First-principles data

We ran r²SCAN on PBEsol geometries on substitutional Re on the Cu site at the 1/2⟨110⟩ edge dislocation in cubic Cu [Fm-3m] (dislocation with b = 1/2⟨110⟩ lying along ⟨112⟩ in the (111) slip plane, defect–image distance 8.7 Å along the line) (remark: this method missed its lab check) and found that its defect–dislocation binding energy, positive for attraction is 0.11 eV.
When interstitial copper atom at a 90° Shockley partial dislocation in cubic Si [Fd-3m] (Burgers vector 1/6⟨112⟩, line along ⟨110⟩, glide plane (111), core structure: glide set, with the double-period reconstruction, one defect per 15.4 Å of line) is calculated with HSE06 on r²SCAN geometries (remark: the same calculation in r2SCAN missed its lab check), the segregation energy to the dislocation with E_F at VBM + 0.09 eV, sign chosen so that positive means attraction is 0.38 eV and the segregation energy to the dislocation with E_F at VBM + 0.97 eV, sign chosen so that positive means attraction is 0.39 eV.
When nitrogen interstitial at the 60-degree dislocation with a 1/2⟨110⟩ Burgers vector in cubic Rh [Fm-3m] (dislocation with b = 1/2⟨110⟩ lying along ⟨110⟩ in the (111) slip plane, defect–image distance 8.0 Å along the line) is calculated with DFT (PBEsol) (remark: the same calculation in r2SCAN missed its lab check in other metals), the defect–dislocation binding energy, positive for attraction is 1.02 eV.
When Bi on Ta's site at the 1/2⟨111⟩ screw dislocation in Ta [Im-3m] (Burgers vector 1/2⟨111⟩, line along ⟨111⟩, one defect per 8.5 Å of line) is calculated with r²SCAN on PBEsol geometries (remark: this method missed its lab check), the defect–dislocation binding energy, positive for attraction is 0.10 eV.
When substitutional Ni on the Ge site at the 30° Shockley partial dislocation in cubic Ge [Fd-3m] (Burgers vector 1/6⟨112⟩, line along ⟨110⟩, glide plane (111), core structure: glide set, with its core atoms paired along the line, one defect per 16.1 Å of line) is calculated with DFT (r2SCAN) (remark: this method missed its lab check in Si), the segregation energy to the dislocation with E_F at VBM + 0.09 eV, sign chosen so that positive means attraction is 0.78 eV and the segregation energy to the dislocation with E_F at VBM + 0.23 eV, sign chosen so that positive means attraction is 0.79 eV.
When substitutional Al on the W site at the 1/2⟨111⟩ edge dislocation in cubic W [Im-3m] (dislocation with b = 1/2⟨111⟩ lying along ⟨112⟩ in the (110) slip plane, defect–image distance 7.7 Å along the line) is calculated with r²SCAN on PBEsol geometries (remark: this method missed its lab check), the defect–dislocation binding energy, positive for attraction is 0.83 eV.
When Mo_i at the 71° mixed 1/2⟨111⟩ dislocation in cubic Mo [Im-3m] (dislocation with b = 1/2⟨111⟩ lying along ⟨111⟩ in the (110) slip plane, defect–image distance 8.1 Å along the line) is calculated with r²SCAN on PBEsol geometries (remark: this method missed its lab check in other metals; may not be converged with the cell's size), the defect–dislocation binding energy, positive for attraction is 6.92 eV.
When substitutional Sc on the Ir site at the 1/2⟨110⟩ edge dislocation in cubic Ir [Fm-3m] (dislocation with b = 1/2⟨110⟩ lying along ⟨112⟩ in the (111) slip plane, defect–image distance 9.4 Å along the line) is calculated with RPBE on PBEsol geometries (remark: the same calculation in r2SCAN missed its lab check in other metals), the defect–dislocation binding energy, positive for attraction is 0.94 eV.
When As on Ga's site at the As core of the 90° Shockley partial in cubic As1 Ga1 [F-43m] (Burgers vector 1/6⟨112⟩, line along ⟨110⟩, glide plane (111), core structure: glide set, with the double-period reconstruction, one defect per 16.0 Å of line) is calculated with DFT (r2SCAN) (remark: this method missed its lab check in Si; includes the potential of a charged line, which depends on the cell), the defect–dislocation interaction energy at E_F = E_g/2 above the VBM, attraction counted as positive, charge -2 at the core and +1 in bulk is 1.22 eV.
When fluorine replacing carbon at the silicon-core 90° Shockley partial basal dislocation in hexagonal C1 Si1 [P6_3mc] (4H polytype, Burgers vector 1/3⟨1-100⟩, line along ⟨11-20⟩, glide plane (0001), core structure: glide set, with the double-period reconstruction, one defect per 12.3 Å of line) is calculated with HSE06 on r²SCAN geometries (remark: the same calculation in r2SCAN missed its lab check in Si), the binding energy to the dislocation in charge state +1 (positive = attractive) is 2.31 eV, the binding energy to the dislocation in charge state 0 (positive = attractive) is 3.06 eV and the binding energy to the dislocation in charge state -1 (positive = attractive) is 3.66 eV.
When P-site Ga at a perfect (undissociated) screw dislocation in cubic In1 P1 [F-43m] (Burgers vector 1/2⟨110⟩, line along ⟨110⟩, core structure: glide set, reconstructed with a double period, one defect per 16.7 Å of line) is calculated with HSE06 on r²SCAN geometries (remark: the same calculation in r2SCAN missed its lab check in Si), the segregation energy to the dislocation with E_F at VBM + 0.55 eV, sign chosen so that positive means attraction is 1.88 eV and the segregation energy to the dislocation with E_F at VBM + 1.25 eV, sign chosen so that positive means attraction is 1.33 eV.
We ran RPBE on PBEsol geometries on substitutional Ta (Al site) at the 1/2⟨110⟩ dislocation of 60° character in cubic Al [Fm-3m] (dislocation with b = 1/2⟨110⟩ lying along ⟨110⟩ in the (111) slip plane, defect–image distance 8.5 Å along the line) (remark: the same calculation in r2SCAN missed its lab check; only the best place tried, as it's hardly bound or is repelled) and found that its defect–dislocation binding energy, positive for attraction is -0.01 eV.
We ran dielectric-dependent r²SCAN hybrid on r²SCAN geometries on Al-site Mg at an a-type TED in hexagonal Al1 N1 [P6_3mc] (Burgers vector 1/3⟨11-20⟩, line along [0001], glide plane (1-100), core structure: 4 ring, one defect per 10.0 Å of line) (remark: the same calculation in r2SCAN missed its lab check in Si; the clean core has a lower form, which was corrected for) and found that its binding energy to the dislocation in charge state -1 (positive = attractive) is 1.69 eV.
When Cr on Ga's site at the threading edge (a-type) dislocation in GaN [P63mc] (Burgers vector 1/3⟨11-20⟩, line along [0001], glide plane (1-100), core structure: 5/7 ring, one defect per 10.4 Å of line) is calculated with HSE06 on r²SCAN geometries (remark: the same calculation in r2SCAN missed its lab check in Si), the dislocation binding energy (positive = attractive), E_F at 51% of the gap above the VBM, charge 0 at the core and +1 in the bulk is 0.52 eV, the binding energy to the dislocation in charge state +1 (positive = attractive) is 0.46 eV and the binding energy to the dislocation in charge state 0 (positive = attractive) is 0.90 eV.
We ran RPBE on Pd_Co at a basal <a>-type edge dislocation in hexagonal Co [P6_3/mmc] (Burgers vector b = 1/3⟨11-20⟩, dislocation line ∥ ⟨1-100⟩, glide plane (0001), defect spacing along the line 8.7 Å) (remark: the same calculation in r2SCAN missed its lab check in other metals) and found that its defect–dislocation binding energy, positive for attraction is 0.32 eV.
When P-site Ge at a perfect (undissociated) screw dislocation in cubic Ga1 P1 [F-43m] (Burgers vector 1/2⟨110⟩, line along ⟨110⟩, core structure: glide set, reconstructed with a double period, one defect per 15.4 Å of line) is calculated with HSE06 on r²SCAN geometries (remark: the same calculation in r2SCAN missed its lab check in Si), the binding energy to the dislocation in charge state -1 (positive = attractive) is 0.73 eV.